First-principles data

With rev-vdW-DF2, we obtain for In2AlTeSe2 in Cm (-3% biaxial strain in the (001) plane) a direction-averaged hole mass mh (harmonic mean) of 0.268 m_e, a total energy per atom referenced to zero strain of 13.90 meV per atom and a direction-averaged in-plane stress σip (positive for tension) of -2.547 GPa.

Calculations on potassium magnesium antimonide (KMg4Sb3) in R-3m with TASK yield a direction-averaged hole mass mh (harmonic mean) of 0.395 m_e.

Calculations on copper manganese chloride (Cu2MnCl4) in I-4 with sX-LDA yield a direction-averaged hole mass mh (harmonic mean) of 1.199 m_e and a highest spin moment of any atom of 4.686 Bohr magnetons.

Calculations on magnesium titanium oxide (Mg6TiO8) in Fm-3m with PBEsol yield a direction-averaged hole mass mh (harmonic mean) of 1.992 m_e.

With rVV10, we obtain for CH4N2Se in P-421m (+3% (001) biaxial strain, out-of-plane dimension fixed) (remark: doubtful) a direction-averaged hole mass mh (harmonic mean) of 2.222 m_e.

Calculations on MgLaLuO4 in Aem2 with r²SCAN (remark: doubtful) yield a direction-averaged hole mass mh (harmonic mean) of 1.855 m_e.

Calculations on NaLi2AcP2 in P-3m1 with PBEsol yield a direction-averaged hole mass mh (harmonic mean) of 0.436 m_e, a G_Hill of 42.30 GPa, a Hill-averaged Young's modulus of 100.2 GPa, an elastic stiffness constant C11 of 113.5 GPa and an elastic stiffness constant C12 of 25.57 GPa.

Calculations on barium vanadium oxide (Ba3V2O8) in R-3m with PBEsol (remark: doubtful) yield a direction-averaged hole mass mh (harmonic mean) of 2.074 m_e.

With PBEsol, we obtain for Ga3Al5P7As in R3m (-1.5% biaxial strain in the (0001) plane) a direction-averaged hole mass mh (harmonic mean) of 0.367 m_e, a total energy per atom referenced to zero strain of 5.681 meV per atom and a direction-averaged in-plane stress σip (positive for tension) of -2.926 GPa.

Calculations on potassium lanthanum tin oxide (KLaSn2O6) in I-42m (ε_biax = +2% in the (001) plane) with r²SCAN (remark: doubtful) yield a direction-averaged hole mass mh (harmonic mean) of 1.456 m_e.

Calculations on Cd3GeS3Te in Amm2 with HLE17 yield a direction-averaged hole mass mh (harmonic mean) of 0.885 m_e.

Calculations on ordered Ge0.2Si0.8C in P3m1 with HLE17 yield a direction-averaged hole mass mh (harmonic mean) of 0.564 m_e.

With LDA, we obtain for LiSbO2 in P21/m a direction-averaged hole mass mh (harmonic mean) of 1.065 m_e.

Calculations on barium strontium tin bromide (BaSrSn2Br12) in R-3m with PBEsol yield a direction-averaged hole mass mh (harmonic mean) of 2.530 m_e.

With r²SCAN, we obtain for BaO6Sb2Sr in Cm (remark: doubtful) a direction-averaged hole mass mh (harmonic mean) of 0.727 m_e.

Calculations on B6NP5 in Pmm2 (ε_biax = +3% in the (001) plane) with r2SCAN+D4 yield a direction-averaged hole mass mh (harmonic mean) of 0.294 m_e and a median energy of optical transitions of 6.495 eV.